{"compound": "the reaction cyclo[C(CH2)CCCHCH(O)]* + O* → cyclo[C(CH)CCCHCH(O)]* + OH* on Ir(100)", "method": "r²SCAN+rVV10//rev-vdW-DF2", "remark": "not checked against measurements", "ΔE of reaction with adsorbates at infinite separation [eV]": 0.13}
{"compound": "bare TiN(100) surface", "system": "etch step *NH2 + *NH → *N + NH3(g) (NH3 forming from NH2 and a neighbouring NH; once the site has reacted with 3 HBr), 1.16 nm² cell", "method": "rev-vdW-DF2//r²SCAN+rVV10", "remark": "not checked against measurements; its electronic state is in doubt; the initial surface may have a lower form; the reference surface relaxed to a lower form", "ΔE_r for forming the adsorbed products, before they desorb [eV]": -1.12}
{"compound": "reaction Ni(EtCp)2* → Ni(cyclo[C(CHCH3)CHCHCHCH])(EtCp)* + H* on Ni/Si-terminated NiSi(010) (axes b < a < c)", "method": "r²SCAN+rVV10//rev-vdW-DF2", "remark": "this method puts whole depositions too far uphill; an adsorbate's ring lies on the surface, and has nearly left its metal", "ΔE of reaction with adsorbates at infinite separation [eV]": -1.80}
{"compound": "SiHN(CH3)2* → SiN(CH3)2* + H* on the Mo/Si-terminated (110) surface of tetragonal MoSi2", "method": "RPBE//rev-vdW-DF2", "remark": "not checked against measurements", "ΔE of reaction with adsorbates at infinite separation [eV]": 0.16}
{"compound": "mono-Cl-terminated Si(100)-(2×1) (one Cl bonded to each dimer atom)", "system": "etch step (*Si)GeCl3 + *Si-Cl → *Si-*Si + GeCl4(g), where the two that stay were already bonded before the step (GeCl4 leaving, with a neighbour's Cl; once the site has reacted with 2 Cl2; Ge in place of the reacting Si atom), 1.18 nm² cell", "method": "RPBE//r²SCAN+rVV10", "remark": "not checked against measurements; includes the strain of a crowded layer; the atom is taken from another neighbour than the equation's", "ΔE_rxn (separated products, best site found) [eV]": -2.71}
{"compound": "the reaction CH3CH2I* → CH3CHI* + H* on Ru(0001) precovered with 2.9 PF3 per nm²", "system": "1.02 nm² cell", "method": "rev-vdW-DF2", "remark": "not checked against measurements; an adsorbed state may be short-lived", "ΔE of reaction with adsorbates at infinite separation [eV]": 1.55}
{"compound": "otherwise clean Si0.5Ge0.5(001)-2×1", "system": "reaction Cl* + H* → HCl(g) (recombinative desorption) at the two atoms of one dimer (Si-Cl and Si-H), 2.46 nm² cell", "method": "rev-vdW-DF2//r²SCAN+rVV10", "remark": "not checked against measurements; one random arrangement of the alloy", "reaction energy with products at infinite separation [eV]": 2.55}
{"compound": "the reaction AlBr* + H* → Al* + HBr* on Al-terminated D023-ZrAl3(110)", "method": "optB88-vdW//rev-vdW-DF2", "remark": "this method puts whole depositions too far uphill", "ΔE of reaction with adsorbates at infinite separation [eV]": 1.57}
{"compound": "clean Si(001)-2×1 whose outermost atomic layer is Ge", "system": "reaction Al (second layer) + Ge (top layer) → Al (top layer) + Ge (second layer) (direct exchange between the top two layers; the two bonded atoms swap places directly, with no adatom or vacancy to help), 2.36 nm² cell", "method": "HSE06-D3(BJ)//r²SCAN+rVV10", "remark": "not checked against measurements; its electronic state is in doubt; the reference surface relaxed to a lower form", "E_rxn [eV]": -0.27}
{"compound": "β-Si3N4(0001) with 6.0 NH2 and 6.0 NH per nm²", "system": "etch step (*N)HfF3 + HCl(g) → *NH + HfClF3(g) (HCl breaking the last Hf-N back bond; once the site has reacted with 2 HF; Hf in place of the reacting Si atom; the site also has a dative bond to *NH2), 1.50 nm² cell", "method": "r²SCAN+rVV10", "remark": "not checked against measurements", "E_rxn, isolated reactants to isolated products [eV]": 0.67, "E(adsorbed products) − E(separated reactants) [eV]": -1.60, "desorption energy of the product molecule [eV]": 2.27}
{"compound": "α-cristobalite SiO2(101) at a hydroxyl coverage of 4.9 nm⁻² (one OH per silanol Si)", "system": "reaction Al-O-H* + SiMe3(NMe2) → Al-O-SiMe3* + HNMe2 (next cycle's ligand exchange; following O-H* + AlMe3 → O-AlMe2* + CH4 and then O-AlMe2* + H2O → O-AlMe(OH)* + CH4 and then O-AlMe(OH)* + H2O → O-Al(OH)2* + CH4; the grafted Al is bonded to one O and one OH of the surface), 1.63 nm² cell", "method": "r²SCAN+rVV10", "remark": "not checked against measurements; the starting surface has a lower form", "E(separated products) − E(separated reactants) [eV]": -0.87, "reaction energy at the best site found, after byproduct desorption and relative to the separated reactants [eV]": -0.99, "energy change on going from infinitely separated reactants to surface-bound products, before any desorb [eV]": -1.10, "desorption energy of the gaseous byproduct [eV]": 0.23}
{"compound": "*Si2H6 → *SiH3SiH2 + *H on Mo(321) predosed with chlorine to 7.2 atoms nm⁻²", "system": "1.11 nm² cell", "method": "rev-vdW-DF2", "remark": "not checked against measurements; the layer rearranges into a higher form than its reference, and a lower one may exist; an adsorbed state may be short-lived; it may split as it lands; an adsorbate has partly split", "ΔE of reaction with adsorbates at infinite separation [eV]": -1.46}
{"compound": "the reaction Co(iPr-amd)* + O* → Co* + CH3CH(CH3)NC(CH3)(O)NCH(CH3)CH3* on Co(0001)", "system": "iPr-amd: N,N'-diisopropylacetamidinate", "method": "rev-vdW-DF2", "remark": "this method puts whole depositions too far uphill", "ΔE of reaction with adsorbates at infinite separation [eV]": 1.58}
{"compound": "elementary step C2H2* → CHC* + H* over Al/Rh-terminated RhAl(110) with 15.8 Al adatoms per nm²", "system": "1.01 nm² cell", "method": "optB88-vdW//rev-vdW-DF2", "remark": "not checked against measurements; the surface itself rearranges; an adsorbed state may be short-lived", "ΔE of reaction with adsorbates at infinite separation [eV]": 0.53}
{"compound": "the reaction HfNBr* → HfBr* + N* on Hf/N-terminated HfN(100)", "method": "r²SCAN+rVV10//rev-vdW-DF2", "remark": "this method puts whole depositions too far uphill", "ΔE of reaction with adsorbates at infinite separation [eV]": 2.80}
{"compound": "reaction Al(hfac)(CH3)* → Al(hfac)* + CH3* on Rh(100)", "system": "hfac: hexafluoroacetylacetonate", "method": "r²SCAN+rVV10//rev-vdW-DF2", "remark": "this method puts whole depositions too far uphill", "ΔE of reaction with adsorbates at infinite separation [eV]": 0.36}
{"compound": "the reaction SiH2I2* → SiHI2* + H* on Co/Si-terminated CoSi(100) precovered with 3.2 Me-amd per nm²", "system": "1.56 nm² cell, Me-amd: N,N'-dimethylacetamidinate", "method": "rev-vdW-DF2", "remark": "not checked against measurements; it may split as it lands; the layer rearranges into a lower form than its reference; the layer has a lower arrangement that the search missed", "ΔE of reaction with adsorbates at infinite separation [eV]": -0.90}
{"compound": "reaction SiH2I2* → SiH2I* + I* on Si-terminated PtSi(011) (axes b < a < c) precovered with 3.8 CH3 per nm²", "system": "1.58 nm² cell", "method": "optB88-vdW//rev-vdW-DF2", "remark": "not checked against measurements", "ΔE of reaction with adsorbates at infinite separation [eV]": -1.52}
{"compound": "half-monolayer (2×1) O adlayer in threefold sites on W(110)", "system": "etch step *W + *OH + HBr(g) → *W-Br + H2O(g) (HBr turning OH into H2O; once the site has reacted with 1 HBr), 1.13 nm² cell", "method": "RPBE//r²SCAN+rVV10", "remark": "not checked against measurements; other bonds change too", "E_rxn, isolated reactants to isolated products [eV]": -0.58, "best-site net reaction energy including product desorption, relative to the separated reactants [eV]": -0.60, "E(adsorbed products) − E(separated reactants) [eV]": -0.69, "desorption energy of the product molecule [eV]": 0.10}
{"compound": "adsorbed HI splitting into H* and I* on the Al/Ir-terminated IrAl (110) facet precovered with 4.9 I per nm²", "system": "1.02 nm² cell", "method": "RPBE//rev-vdW-DF2", "remark": "not checked against measurements", "ΔE of reaction with adsorbates at infinite separation [eV]": -0.91}
{"compound": "reaction AlH2(Me-amd)* → AlH2* + Me-amd* on Al/Cu-terminated θ-CuAl2(101)", "system": "Me-amd: N,N'-dimethylacetamidinate", "method": "RPBE//rev-vdW-DF2", "remark": "this method puts whole depositions too far uphill", "ΔE of reaction with adsorbates at infinite separation [eV]": 0.08}
{"compound": "fluorinated rutile GeO2(110) with 5.6 terminal and 5.6 bridging F per nm²", "system": "etch step *GeF + *O + HF(g) + HF(g) → *GeF-F + *O-H + HF(g) (HF splitting its H-F bond over GeF and O, with a second HF as the proton's relay), 1.07 nm² cell", "method": "r²SCAN+rVV10", "remark": "not checked against measurements; other bonds change too; sensitive to the slab's thickness", "E(separated products) − E(separated reactants) [eV]": 1.19, "final-state energy relative to the separated reactants (products still adsorbed) [eV]": 0.93, "desorption energy E_des of the volatile product [eV]": 0.26}
{"compound": "elementary step AlH(CH3)2* → Al(CH3)2* + H* on NiAl(110) (Al/Ni termination, CH3 precoverage 5.3 nm⁻²)", "system": "0.94 nm² cell", "method": "optB88-vdW//rev-vdW-DF2", "remark": "this method puts whole depositions too far uphill", "ΔE of reaction with adsorbates at infinite separation [eV]": 0.00}
{"compound": "HfCl4* + SiCl3* → HfCl3* + SiCl4* on Si-terminated HfSi(210), indexed in the b < c < a setting", "method": "optB88-vdW//rev-vdW-DF2", "remark": "this method puts whole depositions too far uphill", "ΔE of reaction with adsorbates at infinite separation [eV]": 2.30}
{"compound": "amorphous Si2N2O with 1.7 NH2, 3.4 OH and 3.4 NH per nm²", "system": "reaction NH2* + MeOH → OMe* + NH3 (surface group's replacement), 1.18 nm² cell", "method": "r²SCAN+rVV10", "remark": "not checked against measurements; its edge-sharing tetrahedra may be unusually reactive; one patch of a glass that a learned potential made", "E(separated products) − E(separated reactants) [eV]": -0.38, "energy change on going from infinitely separated reactants to surface-bound products, before any desorb [eV]": -0.72, "desorption energy of the gaseous byproduct [eV]": 0.34}
{"compound": "Ge(110) with one H on each top Ge atom", "system": "etch step (*Ge)(*GeH)2GeI + I2(g) → (*Ge)(*GeH)GeI2 + *GeHI (I2 breaking the Ge-Ge chain bond), 1.36 nm² cell", "method": "rev-vdW-DF2//r²SCAN+rVV10", "remark": "not checked against measurements; a ligand bridges two atoms, which the equation doesn't show; other bonds change too", "E(product) − E(separated reactants) [eV]": 0.63}
{"compound": "the reaction AlH2(N(CH3)2)* → AlH2* + N(CH3)2* on Al/Cu-terminated η2-CuAl(001) (axes b < c < a)", "method": "r²SCAN+rVV10//rev-vdW-DF2", "remark": "this method puts whole depositions too far uphill", "ΔE of reaction with adsorbates at infinite separation [eV]": 0.63}
{"compound": "organosilicate glass (SiCOH) with one methyl group to each Si (modelled as Si22C22O33H66)", "system": "reaction Si-CH3 + H2S → Si-SH + CH4 of one molecule with one Si-CH3 bond, mean over 3 typical bonds", "method": "r²SCAN on r²SCAN+rVV10 geometries", "remark": "the same calculation in r2SCAN+rVV10 missed its lab check on reaction energies; the glass is a bond-switching model", "energy change on reaction (starting from the free gas and the empty glass, by-product lost to the gas phase, negative if energetically favoured) [eV]": -0.65}
{"compound": "Ru–ligand bond scission on Al/Ru-terminated RuAl(110) (Ru(cyclo[CCHCHCHCHCH])* → Ru* + cyclo[CCHCHCHCHCH]*)", "method": "optB88-vdW//rev-vdW-DF2", "remark": "this method puts whole depositions too far uphill; an adsorbate's ring lies on the surface, and has nearly left its metal", "ΔE of reaction with adsorbates at infinite separation [eV]": 1.03}
{"compound": "a-Ta3N5", "system": "reaction Ta-N + HCl → Ta-Cl + H-N of one molecule with one Ta-N bond, at one 1.94 Å bond picked for a low product, with the attacked Ta bonded to 5 N, and the leaving N to 3 Ta at angles of 100° and 102° to the bond", "method": "rev-vdW-DF2 on r²SCAN+rVV10 geometries", "remark": "the same calculation in r2SCAN+rVV10 missed its lab check on reaction energies; a learned potential made the glass; other bonds change too; the search is unsure in glasses with a metal; the molecule falls apart with no barrier; the attacked bond doesn't fully break", "ΔE_rxn (vs. free molecule + empty glass, negative = favourable) [eV]": -1.08}
{"compound": "hydroxylated bixbyite In2O3(111) with 3.4 bridging OH/nm²", "system": "reaction O-H* + InMe2(dmp) → O-InMe2* + NMe2Pr (first ligand exchange; dmp = 3-dimethylaminopropyl), 1.78 nm² cell", "method": "r²SCAN+rVV10", "remark": "not checked against measurements", "energy of reaction between isolated reactants and isolated products [eV]": -0.79, "E(separated products, best site found) − E(separated reactants) [eV]": -1.38, "reaction energy excluding product desorption (separated reactants to adsorbed products) [eV]": -1.63, "desorption energy E_des (gaseous product) [eV]": 0.84}
{"compound": "hydroxylated α-phase Al2O3(0001) at 15.3 bridging OH per nm²", "system": "reaction O-H* + (O)2InMe* → (O)3In* + CH4 (later ligand exchange; following O-H* + InMe3 → O-InMe2* + CH4 and then O-H* + O-InMe2* → (O)2InMe* + CH4; the grafted In is bonded to two O and one OH of the surface), 1.37 nm² cell", "method": "r²SCAN+rVV10", "remark": "not checked against measurements", "reaction energy ΔE with the products at infinite separation [eV]": 1.39, "reaction energy excluding product desorption [eV]": 1.09, "desorption energy of the gaseous byproduct [eV]": 0.30}